Within HLE17, ordered WTaS2.5Te1.5 (P3m1) is found to have an average DOS within approximately ±0.4 eV of the Fermi level of 0.444 states/eV per atom.

Ta2Rh2In (I4/mmm) was studied in MACE-MPA-0 (machine-learned potential), where its bulk modulus B equals 131 GPa.